Calculated properties

| Crystal | System | Functional | Remark | Shift of the vacuum level from the unmodified surface (against the potential deep in the slab) [eV] |
|---|---|---|---|---|
| 4H-SiC(11-20) with 3.7 S per nm² adsorbed onto the initially bare surface | 1.07 nm^2 surface supercell | RPBE//r²SCAN+rVV10 | r2SCAN+rVV10 missed its lab check on level shifts | -0.02 |
| fluorinated α-Al2O3(0001), with 15.3 bridging F per nm², after adsorbing 2.9 HF per nm² | 1.37 nm² cell | rev-vdW-DF2//r²SCAN+rVV10 | a rebuilt layer, which a real surface needn't reach | -0.09 |